stishovite (silicon(IV) oxide), (100) surface, 8.4 Å film by r2SCAN+D3(BJ) => EA 3.43 eV [experiment: SiO2 (amorphous): electron affinity 0.9 eV (298 K)]
GeNi2Sr in P63/mmc, substitutional palladium impurity at the nickel site, 1 in 16 by TM => density of states within about 0.4 eV of the Fermi energy 0.616 states/eV per atom
V2Sn3S10 in C2/m, sheet, 1 layer by rVV10 => cleaving energy 0.39 J/m^2
Ga2In3Te5 in I4/mmm by HSE12 => density of states within about 0.2 eV of the Fermi energy 0.357 states/eV per atom
Ir2O6Sr in P-31m, substitutional rhodium impurity at the iridium site, 1 in 6 by DFT-LDA => density of states within about 0.4 eV of the Fermi energy 0.732 states/eV per atom, spin polarisation in the vicinity of the Fermi level 2.65 %, net spin magnetic moment per cell 3.972 μB, largest atomic spin magnetic moment 0.508 μB
Fe2La2O3S2 in I4/mmm by r²SCAN => atomic volume 16.2 Å³ per atom
Pb4SnSSe4 in R3m, (11-20) surface, 6.4 Å film by TASK => EA 3.17 eV
As4Br4S3Se in Cm by r2SCAN+D3(BJ) => directional harmonic mean hole mass ⟨1/mh*⟩⁻¹ 1.641 m_0
Ti3Ir2Ge3 in P-62m by r²SCAN => unit-cell edge length a 7.073 Å, lattice constant c 2.921 Å
Nb4S2Se2Ta in C2/m by r²SCAN => ΔHf -0.90 eV atom⁻¹
AuNbS3 in P21/m, sheet, 1 layer by r2SCAN+rVV10 (remark: doubtful: it includes the strain energy of another functional's geometry) => ΔHf -0.72 eV atom⁻¹
FeMn2Ni4Pt in P-1 by HSE => calculated E_gap 0.00 eV
B2MnW2 in P4/mbm, neutral native boron interstitial, 30-atom cell, from the pure elements by GGA-PBEsol (remark: not the ground state; doubtful: the cells may be in different spin or electronic states, so their differences needn't come from the stated change) => defect formation enthalpy ΔHf 1.52 eV
CeO6Ti2 in P-31m by LDA+U => electron effective mass m* 3.62 m_0
BiCu2Pd9 in P4/mmm by HSE12 => density of states within about 0.4 eV of the Fermi energy 0.436 states/eV per atom
Co3Fe2Ga in P-3m1 by GGA-PBEsol => density of states within about 0.4 eV of the Fermi energy 0.619 states/eV per atom, spin polarisation in the vicinity of the Fermi level -37.51 %, Voigt–Reuss–Hill shear modulus 103.3 GPa, E_VRH 267.0 GPa, elastic stiffness constant C11 382.7 GPa, elastic stiffness constant C12 142.5 GPa
HfVZrCrN4 in Pmm2 by PET-OMat-S (machine-learned potential) => Debye temperature ΘD from the average sound velocity 571.0 K
indium monobismuthide in P4/nmm, substitutional silicon impurity at the bismuth site, 12.5% Si by AM05 => density of states within about 0.4 eV of the Fermi energy 0.429 states/eV per atom
C3N4Ti4V3 in R3m, substitutional tin impurity at the titanium site (site 1 of 4), 8.33% Sn by GGA-PBEsol (remark: doubtful: the cell isn't fully relaxed) => density of states within about 0.4 eV of the Fermi energy 0.447 states/eV per atom
Ag4Al6Ca in P-6m2, substitutional palladium impurity at the silver site (9-fold site), 1 in 12 by vdW-DF2 => substitution energy -2.07 eV
InO3Rh perovskite, (100) surface, 8.1 Å film by GGA-PBEsol => calculated minimum direct band gap 0.250 eV
GaIn3P4 in Pm-3m by PET-MAD-S 1.6 (machine-learned potential) (remark: doubtful: the cell and its end members may not have kept one structure) => energy relative to the composition-weighted average of InP and GaP in their Fm-3m forms 33.94 meV/atom
C4NbTa2W in P4mm, (110) surface, 4.4 Å film by GGA-PBEsol => workfunction 3.64 eV
inverse perovskite Ba3GeO in Pnma by HSE (remark: doubtful: it includes the strain energy of another functional's geometry) => ΔHf -1.39 eV atom⁻¹